DFT results

Within rev-vdW-DF2, the reaction Hf(NH2)Cp2* + H* → Hf(NH2)(Cp)* + CpH* on Hf/N-terminated HfN(100) (remark: the saddle is only one stage's, and another may be higher; a lower path, on which other bonds change too, may exist; the barrier may be far too high, as the path may not begin at the reactant's lowest pose; DFT didn't follow the whole path) is found to have a Hf–C distance in the transition state, breaking bond of 2.30 angstrom, a r(C···H) of the newly forming bond in the transition structure of 1.49 angstrom, a rigid-slab imaginary frequency at the first-order saddle point, given as a positive number of 843 cm^-1, a net Bader charge of the adsorbate at the transition state of -0.51 e and a zero-point energy correction to the forward activation energy of 0.09 eV.